Calculated properties

Q: What does LAK on r2SCAN geometries give for an O atom (neighbours Ga at 1.83 Å (which has 4 O), Zn at 1.98 Å (4 O), Zn at 1.99 Å (4 O), In at 2.35 Å (6 O); 3.59 Å from the defect) at an O vacancy holding one H (charge 0; as H on metal; the missing O was bonded to 1 Ga and 2 Zn; nearest metals Zn at 1.6 Å, Zn at 1.8 Å, Ga at 2.2 Å, Zn at 3.3 Å and Ga at 3.3 Å) in amorphous InGaZnO4 of low density (5.53 g/cm³) (remark: not checked against measurements; a learned potential made the glass; this form is never the stable one in HSE06)?
A: The contact hyperfine parameter for O-17 is -48.1 MHz, the ¹⁷O HFC tensor principal value of least magnitude is -40.1 MHz, the ¹⁷O hyperfine principal value (intermediate in magnitude) is -40.6 MHz and the ¹⁷O hyperfine coupling Azz (largest-magnitude principal value) is -63.6 MHz.

Q: What does HSE06 on r2SCAN geometries give for an O atom (neighbours Ga at 1.92 Å (which has 4 O), Ga at 2.00 Å (4 O), Ga at 2.05 Å (5 O), Zn at 2.20 Å (4 O); 2.88 Å from the defect) at an O vacancy (charge +1; the missing O was bonded to 3 Ga; nearest metals Ga at 1.6 Å, Ga at 2.1 Å, Ga at 2.2 Å, Ga at 3.1 Å and Zn at 3.3 Å) in Ga-Zn-O in the amorphous phase (Ga:Zn at. ratio 2:1) (remark: not checked against measurements; a learned potential made the glass; this form is never the stable one in HSE06)?
A: The contact hyperfine parameter for O-17 is -30.3 MHz, the ¹⁷O HFC tensor principal value of least magnitude is -21.3 MHz, the ¹⁷O hyperfine principal value (intermediate in magnitude) is -21.3 MHz and the ¹⁷O hyperfine coupling Azz (largest-magnitude principal value) is -48.3 MHz.

Q: What does LAK on r2SCAN geometries give for an O atom (neighbours Ga at 1.81 Å (which has 4 O), Zn at 1.95 Å (4 O), In at 2.06 Å (4 O); 2.77 Å from the defect) at an O vacancy with one H 3.1 Å away (charge 0; as H on metal; the missing O was bonded to 2 Ga and 1 Zn; the metals nearest to the vacant site are In at 1.9 Å, Zn at 2.2 Å, Ga at 2.7 Å, In at 3.0 Å and Ga at 3.1 Å) in amorphous InGaZnO_x (In/Ga/Zn molar ratio 1/1/2) (remark: not checked against measurements; a learned potential made the glass; it may ionize in a larger cell; this form is never the stable one in HSE06)?
A: The contact hyperfine parameter for O-17 is -70.6 MHz, the ¹⁷O HFC tensor principal value of least magnitude is -57.1 MHz, the ¹⁷O hyperfine principal value (intermediate in magnitude) is -57.2 MHz and the ¹⁷O hyperfine coupling Azz (largest-magnitude principal value) is -97.3 MHz.

Q: What does LAK on r2SCAN geometries give for an O atom (neighbours Ga at 1.85 Å (which has 4 O), Ga at 1.86 Å (5 O), In at 2.20 Å (4 O); 3.64 Å from the defect) at an O vacancy holding one H (charge 0; as H on metal; the missing O was bonded to 1 In and 3 Ga; nearest metals Ga at 1.4 Å, Ga at 2.2 Å, In at 2.3 Å, Ga at 2.7 Å and Ga at 3.3 Å) in amorphous In-Ga oxide (In:Ga = 1:2) (remark: not checked against measurements; a learned potential made the glass; it may ionize in a larger cell; this form is never the stable one in HSE06)?
A: The contact hyperfine parameter for O-17 is -74.0 MHz, the ¹⁷O HFC tensor principal value of least magnitude is -67.9 MHz, the ¹⁷O hyperfine principal value (intermediate in magnitude) is -68.0 MHz and the ¹⁷O hyperfine coupling Azz (largest-magnitude principal value) is -86.2 MHz.

Q: What does LAK on r2SCAN geometries give for an O atom (neighbours Ga at 1.84 Å (which has 3 O), Ga at 1.84 Å (4 O), Zn at 2.03 Å (4 O); 3.35 Å from the defect) at an O vacancy holding one H (charge 0; as H on metal; the missing O was bonded to 3 Ga; nearest metals Ga at 1.6 Å, Ga at 2.0 Å, Ga at 2.1 Å, Zn at 3.2 Å and Zn at 3.3 Å) in amorphous Ga-Zn oxide (Ga:Zn = 1:1) (remark: not checked against measurements; a learned potential made the glass; it may ionize in a larger cell; this form is never the stable one in HSE06)?
A: The contact hyperfine parameter for O-17 is -70.9 MHz, the ¹⁷O HFC tensor principal value of least magnitude is -59.4 MHz, the ¹⁷O hyperfine principal value (intermediate in magnitude) is -59.7 MHz and the ¹⁷O hyperfine coupling Azz (largest-magnitude principal value) is -93.7 MHz.

Q: What does LAK on r2SCAN geometries give for an O atom (neighbours Zn at 2.04 Å (which has 4 O), In at 2.07 Å (4 O), In at 2.19 Å (5 O); 2.4 Å from the defect) at an O vacancy holding one H (charge 0; as H on metal; the missing O was bonded to 3 In; nearest metals In at 2.0 Å, In at 2.3 Å, Zn at 2.8 Å, In at 2.8 Å and Zn at 3.2 Å) in In-Zn-O in the amorphous phase (In:Zn at. ratio 1:1) (remark: not checked against measurements; a learned potential made the glass; it may ionize in a larger cell; this form is never the stable one in HSE06)?
A: The contact hyperfine parameter for O-17 is -73.0 MHz, the ¹⁷O HFC tensor principal value of least magnitude is -54.0 MHz, the ¹⁷O hyperfine principal value (intermediate in magnitude) is -55.0 MHz and the ¹⁷O hyperfine coupling Azz (largest-magnitude principal value) is -111 MHz.

Q: What does HSE06 on r2SCAN geometries give for an O atom (neighbours In at 2.15 Å (which has 4 O), In at 2.22 Å (5 O), In at 2.27 Å (6 O), In at 2.31 Å (6 O); 2.85 Å from the defect) at an O vacancy with one H 2.9 Å away (charge 0; as H on metal; the missing O was bonded to 3 In and 1 Zn; the metals nearest to the vacant site are In at 2.1 Å, In at 2.2 Å, Zn at 2.3 Å, In at 2.3 Å and In at 3.6 Å) in amorphous InGaZnO_x (In/Ga/Zn molar ratio 4/1/1) (remark: not checked against measurements; a learned potential made the glass; it may ionize in a larger cell; this form is never the stable one in HSE06)?
A: The contact hyperfine parameter for O-17 is -50.8 MHz, the ¹⁷O HFC tensor principal value of least magnitude is -40.8 MHz, the ¹⁷O hyperfine principal value (intermediate in magnitude) is -41.1 MHz and the ¹⁷O hyperfine coupling Azz (largest-magnitude principal value) is -70.5 MHz.

Q: What does LAK on r2SCAN geometries give for an O atom (neighbours Zn at 1.93 Å (which has 3 O), In at 2.07 Å (4 O), In at 2.14 Å (6 O); 2.59 Å from the defect) at an O vacancy with one H 2.0 Å away (charge 0; as H on metal; the missing O was bonded to 1 In, 1 Ga and 1 Zn; the metals nearest to the vacant site are Ga at 1.7 Å, In at 2.3 Å, Zn at 2.6 Å, Zn at 2.9 Å and Ga at 3.4 Å) in amorphous In-Ga-Zn oxide (In:Ga:Zn = 2:1:1) (remark: not checked against measurements; a learned potential made the glass; this form is never the stable one in HSE06)?
A: The contact hyperfine parameter for O-17 is -23.3 MHz, the ¹⁷O HFC tensor principal value of least magnitude is -12.1 MHz, the ¹⁷O hyperfine principal value (intermediate in magnitude) is -12.7 MHz and the ¹⁷O hyperfine coupling Azz (largest-magnitude principal value) is -45.1 MHz.